Calculated properties

With r²SCAN, we obtain for ordered Ga0.75Al0.25P0.75As0.25 (space group #38) (remark: without LO-TO splitting) a highest optical phonon frequency at Γ of 438 cm^-1.
Calculations on Al4HgAs4Se (space group #160) with GGA-PBEsol yield an enthalpy of formation of -0.40 eV per atom.
Calculations on ordered NaLaS0.5Se1.5 (space group #156) with vdW-DF-cx yield a harmonic mean of the directional hole effective masses of 0.787 m₀.
With HSE, we obtain for SrCa2AgN (strontium calcium silver nitride) (space group #123) a DOS within ~0.2 eV of EF of 0.468 states/eV per atom.
Calculations on CdPb6STe6 (space group #160) with r²SCAN yield an electron effective mass m* of 0.18 m₀.
Calculations on ordered Zn0.5Hg0.5O (space group #15) with r²SCAN (remark: doubtful) yield a ⟨ε∞⟩ of 6.133 and a long-wavelength refractive index n∞ averaged over polarisation directions of 2.477.
With TM, we obtain for intermetallic Cu2Al3 (space group #164) (+2% uniaxial deformation along [11-20]) a V/N of 14.5 Å^3/atom.
Calculations on Ga4BP4Sb (space group R3m) (at 6 GPa) with r²SCAN+SOC yield a V/N of 18.8 Å^3/atom.
With DFT-LDA, we obtain for intermetallic YV2Ga2 (space group #139) (pressure: 10 GPa) a DOS within ~0.2 eV of EF of 0.935 states/eV per atom.
With r²SCAN, we obtain for Ni3SnN (nickel tin nitride) (space group #221) (-1.5% isotropic strain within the (111) plane) (remark: without LO-TO splitting) a highest optical phonon frequency at Γ of 519 cm^-1.
With HSE, we obtain for TaInS2 (tantalum indium sulfide) (space group #187) (+1.2% uniaxial deformation along [0001]) a DOS within ~0.2 eV of EF of 0.340 states/eV per atom and an average vF of 5.372 10⁵ m/s.
With r²SCAN+D3(BJ)-ATM, we obtain for Zn2HfO4 (space group C2/m) an ε(0) of 15.2.
With HSE, we obtain for Mg3Zn2O5 (space group I4/mmm) (+1.8% shear strain between [001] and [100]) a calculated minimum direct band gap of 4.847 eV.
With r²SCAN, we obtain for intermetallic ScPt2Ga (space group #139) an electrical resistivity at 300 K of 38.8 uOhm cm.
With rSCAN, we obtain for intermetallic ZrIn6 (space group #225) (remark: doubtful: it includes the strain energy of another functional's geometry) an enthalpy of formation of -0.17 eV per atom.
Calculations on V2W3N5 (vanadium tungsten nitride) (space group #187) with r²SCAN yield a V/N of 9.6 Å^3/atom.